DFT results

compound  case  theory  remark  0/-1 CTL referenced to the VBM of amorphous InGaZnO4 [eV]
interstitial H near the interface of amorphous SiO2 on amorphous InGaZnO4 (model 2)  1.5 Å into the amorphous SiO2 from interface 1, bonded to 1 O at charge +1, bonded to 1 O at charge -1  TASK  one site in one model; a metastable level in HSE06; includes a wider rearrangement of the stack; the H stays a proton, with its electrons on the stack's own atoms; the same calculation in HSE06 missed its lab check  2.01